Computed values

B20 RuSi, P(Si) defect by HSE (remark: an unsure finite-size correction; spin-orbit coupling matters here, and is left out; a less sure level; this method missed its lab check) => transition level above valence band (+1/0) 0.51 eV, transition level below conduction band (+1/0) 0.24 eV
intralayer interstitial C in free-standing monolayer SnS2 (1T phase) by r2SCAN+rVV10 (remark: depends on the cell's size; the same atoms are lower as another defect; such values missed their lab check) => transition level above valence band (+1/0) 1.40 eV, transition level below conduction band (+1/0) 0.56 eV, transition level relative to the vacuum level (+1/0) -5.72 eV, transition level above valence band (0/-1) 2.09 eV, transition level below conduction band (0/-1) -0.13 eV, transition level relative to the vacuum level (0/-1) -5.03 eV
InGaZnO4 in P2/m, no. 10, W(In) defect, cation-ordered model, 6-fold O-coordinated In site, mean neighbour distance 2.19 Å, spin moment 1 μB at charge +2 and 2 μB at charge +1 by HISS (remark: this method missed its lab check) => transition level above valence band (+2/+1) 3.03 eV, transition level below conduction band (+2/+1) 1.01 eV
free-standing single layer of 2H-MoTe2 with one Mo atom removed by rev-vdW-DF2 (remark: such values missed their lab check) => transition level above valence band (+1/0) 0.17 eV, transition level below conduction band (+1/0) 0.94 eV, transition level relative to the vacuum level (+1/0) -4.91 eV, transition level above valence band (0/-1) 0.57 eV, transition level below conduction band (0/-1) 0.54 eV, transition level relative to the vacuum level (0/-1) -4.51 eV
anatase TiO2, Pt(i) defect by G₀W₀@r2SCAN + r2SCAN relaxation energies (remark: a lower state may be missing; spin-orbit coupling matters here, and is left out; less sure for a partly filled d or f shell; an unsure finite-size correction; the carriers may be the host's own; a charge may not be stable; the host's gap is unsure; a doubtful quasiparticle; not converged with the cell's size; not checked against measurements) => transition level above valence band (+5/+4) -0.13 eV
β-Si3N4 in P63/m, C on N's site, on the N site with 3 Si neighbours at a mean 1.73 Å, net spin 0 μB at charge +1 and 1 μB at charge 0 by HSE => transition level above valence band (+1/0) 1.13 eV, transition level below conduction band (+1/0) 4.64 eV
polar orthorhombic HfO2 in Pca2_1, no. 29, W(i) defect by r2SCAN with HSE06 band edges (remark: a lower state may be missing; spin-orbit coupling matters here, and is left out; less sure for a partly filled d or f shell; a charge may not be stable; the host's gap may be too narrow) => transition level above valence band (+3/+2) 2.80 eV, transition level below conduction band (+3/+2) 3.28 eV
OH on Se's site in free-standing monolayer PdSe2 (pentagonal) by r2SCAN+rVV10 + spin-orbit coupling (remark: such values missed their lab check) => transition level above valence band (+1/0) -0.12 eV, transition level below conduction band (+1/0) 1.73 eV, transition level relative to the vacuum level (+1/0) -5.73 eV, transition level above valence band (0/-1) 1.00 eV, transition level below conduction band (0/-1) 0.60 eV, transition level relative to the vacuum level (0/-1) -4.61 eV
ferroelectric LiNbO3 in R3c, Ru on Li's site by DD-RSH-CAM (remark: less sure for a partly filled d or f shell; a charge may not be stable; the carriers may be the host's own) => transition level above valence band (+6/+5) 1.11 eV, transition level below conduction band (+6/+5) 5.19 eV
ZrO2 in Pca2_1, no. 29, Pb(Zr) defect by G₀W₀@r2SCAN + r2SCAN relaxation energies (remark: spin-orbit coupling matters here, and is left out; the host's gap may be too narrow; the carriers probably lie mostly on the host's atoms; not converged with the cell's size; not checked against measurements) => transition level above valence band (0/-2) 2.86 eV
C in Fd-3m, no. 227, Ga(C) defect, N↑ − N↓ equivalent to 1 μB at q = 0 and 0 μB at q = -1 by r²SCAN (remark: this method missed its lab check) => transition level above valence band (0/-1) 0.66 eV, transition level below conduction band (0/-1) 3.69 eV
h-BN in P63/mmc, Er on B's site by DD-RSH-CAM (remark: 4f levels left out) => transition level above valence band (+1/0) 1.28 eV, transition level below conduction band (+1/0) 5.45 eV, transition level above valence band (0/-1) 5.87 eV, transition level below conduction band (0/-1) 0.86 eV